crystal & space group & case & theory & electron affinity [eV] \\
\hline
Pb3S2Se & P-3m1 & (11-20) surface, 8.4 Å film & DFT-HSE06 & 3.1 \\